At the derived from AMSET without the carriers' screening of phonons (r2SCAN's bands fitted to HSE06's, with spin-orbit coupling), and from the phonons' Boltzmann equation (r2SCAN+U) level, NaLiAg6Ni2Pd2O12 (space group R3) (temperature: 300) shows a maximum n-type thermoelectric figure of merit at 600 K (κL scaled from 300 K) of 0.4.